Simulation summary

Task: estimate the r2SCAN ΔSCF on r2SCAN+rVV10 geometries result for a surface Ti atom (bonded to 7 Si, and to O and C of the adsorbate; level with the adsorbate-free surface's top heavy atom) beside reacted Mo(CO)6 (split into C6MoO5 (on Si and Ti) and O (on Si and Ti)) on clean (001) face of TiSi2 in the C54 structure (surface concentration Γ = 0.64 nm⁻²) (remark: its lab check passed, but had no case like this; the thin slab distorts; the surface is metastable, as it has a lower form; other products may be lower).
Answer: Ti 2p3/2 chemical shift referenced to the substrate's own Ti 2p3/2 line 0.67 eV, Ti 2p3/2 core-level shift excluding final-state screening, relative to the same line of the substrate 1.07 eV and relaxation contribution to the Ti 2p3/2 chemical shift with respect to the substrate peak -0.40 eV

Q: What does PBEsol ΔSCF on r2SCAN+rVV10 geometries give for a surface Ti atom (bonded to 5 O, and to O of the adsorbate; 1.5 Å below the adsorbate-free surface's top heavy atom) beside the adsorbed product of the step O-Ti(OMe)3* + H2O → O-Ti(OH)(OMe)2* + MeOH (earlier: Ti(OMe)4 monomer binds at O-H and loses OMe as MeOH) on hydroxyl-covered anatase TiO2(001) with a terminal OH density of 4.7 × 10¹⁴ cm⁻² (surface concentration Γ = 0.78 nm⁻²) (remark: its lab check passed, but had no case like this; the real surface's full reconstruction is left out; the product may have lower forms; less sure for a transition metal in a compound)?
A: The Ti 2p3/2 chemical shift referenced to the substrate's own Ti 2p3/2 line is -0.07 eV.

Task: estimate the HSE06 ΔSCF on r2SCAN+rVV10 geometries result for a Ti atom (in C6H18N3Ti; bonded to 3 N, and to 3 N of the surface) of reacted Ti(NMe2)4 (split into C6H18N3Ti (on N and Si) and C2H6N (on Si)) on bare β-Si3N4(0001) (coverage 0.67 per nm²) (remark: not checked against measurements; the surface is metastable, as it has a lower form; other products may be lower; less sure, as electrons probably drifted into a level that the hole pulls down; less sure for a transition metal in a compound).
Answer: core-level Ti 2p3/2 binding-energy shift (relative to Ti bonded to 4 N in gaseous Ti(NMe2)4) 1.92 eV

Task: estimate the PBEsol ΔSCF on r2SCAN+rVV10 geometries result for a surface Ti atom (bonded to 5 N, and to Ga of the adsorbate; 0.1 Å below the adsorbate-free surface's top heavy atom) beside the adsorbed product of the step GaEt3 → GaEt2* + Et* on clean TiN(100) surface (surface concentration Γ = 0.86 nm⁻²) (remark: its lab check passed, but had no case like this; the product may have lower forms).
Answer: Ti 2p3/2 chemical shift referenced to the substrate's own Ti 2p3/2 line -0.18 eV